First-principles data

r2SCAN predicts that Cu at the coincidence interface of Al(111) with Al2-terminated α-Al2O3(0001) (1 solute per 0.83 nm², 3:1 surface unit cell match, twist angle 30°, Al$_2$O$_3$ strain 2.8% and 2.8%) (remark: not checked against measurements; an idealized interface, with no sites tried inside the Al2O3; the interface's composition is only metastable; the fracture surfaces are metastable; the conductor would break within itself first) has a ΔE$_{seg}$ (free surface) for a solute moving from a bulk Al substitutional site onto the Al fracture surface, negative if bound of 0.02 eV.
r2SCAN predicts that Cd segregated at the Σ9 (221)[1$\bar{1}$0] symmetric tilt grain boundary in fcc Al (one segregated atom for every 0.96 nm² of boundary) (remark: not checked against measurements) has an E$_{seg}$^FS (substitutional site in bulk Al → as-cleaved surface site, negative = bound) of -0.67 eV.